Computed values

Formula	System	Method	Remark	IR band intensity per simulation cell (sum over both field directions parallel to the surface) [km/mol]
SiO2(101) (α-cristobalite, 4.9 single silanols/nm²)	band of the C-C stretch of CH bonded to two C and Hf (the higher in wavenumber of 2 such; 2 modes per cell) at the reacting site after the step O-Hf(C5H5)(NMe2)(OH)* + H2O → O-Hf(C5H5)(OH)2* + HNMe2 (earlier: HfCp(NMe2)3 binds at O-H and loses NMe2 as HNMe2, then H2O replaces the grafted group's NMe2 with OH, releasing HNMe2), 1.6 nm² surface cell	DFT-PBEsol	not checked against measurements; the product may have lower forms; rough, from few k-points	0.3